* Ti8V2Fe [C2/m, no. 12]: r2SCAN elastic constant (C46) 7.1 GPa
* Sc6Ni2Cu [Immm, no. 71]: r2SCAN elastic constant (C44) 20.5 GPa, elastic constant (C55) 34.7 GPa, elastic constant (C66) 25.9 GPa
* RhBi2 [P21/c]: r2SCAN elastic constant (C44) 40.4 GPa, elastic constant (C55) 36.6 GPa, elastic constant (C66) 61.0 GPa, elastic constant (C15) 6.7 GPa, elastic constant (C25) -13.4 GPa, elastic constant (C35) -19.2 GPa
* BiAuO2 [C2/m]: r2SCAN elastic constant (C11) 156 GPa, elastic constant (C12) 41.9 GPa, elastic constant (C13) 36.9 GPa, elastic constant (C22) 102 GPa, elastic constant (C23) 34.2 GPa, elastic constant (C33) 72.5 GPa